Calculated properties

* B5N3PAs (#44), sheared by +2.25% between the [001] and [100] axes: PET-OMAD-S (machine-learned potential) lowest optical phonon frequency at Γ (imaginary shown as negative) 162.6 cm^-1
* rhombohedral bismuth iron oxide (#161), under biaxial strain of +2% in the (10-10) plane, other dimensions fixed: PET-OMat-S (machine-learned potential) lowest optical phonon frequency at Γ (imaginary shown as negative) 73.65 cm^-1
* Cu (Fm-3m), +1.5% biaxial strain in the (110) plane, other dimensions held: EAM (force field) strain energy Es 5.070 meV/atom, mean in-plane stress (negative in compression) 4.423 GPa
* ordered Mg0.5Hg0.5Se (#115), (001) in-plane biaxial strain of +1.2%: PBEsol volume 27.6 Å³ per atom
* LiAgAl2Se4 (I-42m), +5.4% shear strain between [110] and [001]: DD-RSH-CAM calculated VBM–CBM gap 3.08 eV
* Ta3Se (Pm-3n): PET-OMat-S (machine-learned potential) lowest optical phonon frequency at Γ (imaginary shown as negative) 62.41 cm^-1
* Hf2WCu (P4/mmm): rMS-RPBEl E_f -0.05 eV atom⁻¹
* Ti5Rh4Al (#123): LDA (VWN) DOS within ~0.2 eV of EF 1.187 states/eV per atom